We ran r²SCAN+rVV10 on an F atom (bonded to Hf of the surface; accepting an H bond from O; one of 2 alike) of reacted F2 (split into 2 × F (on Hf)) on hydroxylated monoclinic HfO2(-111), with 2.3 terminal OH and 2.3 bridging OH per nm² (coverage 0.76 per nm²) (remark: other products may be lower) and found that its bond length F-Hf (to the surface) is 1.99 Å, its hydrogen-bond length from H to its acceptor (accepted from O) is 1.71 Å and its height above the adsorbate-free surface's top heavy atom is 0.3 Å.
When an F atom (bonded to Hf; accepting an H bond from O; one of 3 alike) of intact adsorbed HfF4 on O/TiN(111) (1 ML in bulk-continuation N sites, 1/3 of the O present as OH) (coverage 1.08 × 10¹⁴ cm⁻²) is calculated with r²SCAN+rVV10 (remark: an idealized termination), the bond length F-Hf is 1.94 Å, the hydrogen-bond length from H to its acceptor (accepted from O) is 1.60 Å and the height above the adsorbate-free surface's top heavy atom is 2.2 Å.